Formula & Symmetry & Theory & Result \\
\hline
RuRhPt & I4mm & r2SCAN meta-GGA & density of states at the Fermi level with spin-orbit coupling 0.88 per eV per atom; cohesive energy per atom with spin-orbit coupling (SOC) 5.53 eV atom⁻¹ \\
SrMg2PtGa & I4mm & r2SCAN meta-GGA & density of states at the Fermi level with spin-orbit coupling 0.49 per eV per atom \\
orthorhombic Pd3Au2Zn & Cmmm, orthorhombic & r2SCAN meta-GGA & density of states at the Fermi level with spin-orbit coupling 0.21 per eV per atom \\
trigonal KWTeO6 & P-31c, trigonal & r2SCAN meta-GGA & density of states at the Fermi level with spin-orbit coupling 0.18 per eV per atom \\
monoclinic Y8IrPd2 & C2/m, monoclinic & r2SCAN meta-GGA & density of states at the Fermi level with spin-orbit coupling 0.87 per eV per atom \\
tetragonal Hf3Ni12Zn & P4/mmm, tetragonal & r2SCAN meta-GGA & density of states at the Fermi level with spin-orbit coupling 0.27 per eV per atom; cohesive energy per atom with spin-orbit coupling (SOC) 5.04 eV atom⁻¹ \\
Ba2SnSbTe5 & Cmc21 & r²SCAN+rVV10 & density of states at the Fermi level with spin-orbit coupling 0.25 per eV per atom \\
tetragonal Y2WRu5B2 & P4/mbm, tetragonal & r2SCAN meta-GGA & density of states at the Fermi level with spin-orbit coupling 0.52 per eV per atom; cohesive energy per atom with spin-orbit coupling (SOC) 6.32 eV atom⁻¹ \\
monoclinic Y2Hf4Al3C3 & C2/c, monoclinic & r2SCAN meta-GGA & density of states at the Fermi level with spin-orbit coupling 0.32 per eV per atom; cohesive energy per atom with spin-orbit coupling (SOC) 6.24 eV atom⁻¹ \\
monoclinic UCo2Ge2 & C2/m, monoclinic & r2SCAN meta-GGA & density of states at the Fermi level with spin-orbit coupling 0.72 per eV per atom \\
monoclinic Au2P2S6 & C2/m, monoclinic & r²SCAN+rVV10 & density of states at the Fermi level with spin-orbit coupling 0.13 per eV per atom \\
orthorhombic NbRh2Au & Pmmn, orthorhombic & r2SCAN meta-GGA & density of states at the Fermi level with spin-orbit coupling 0.60 per eV per atom \\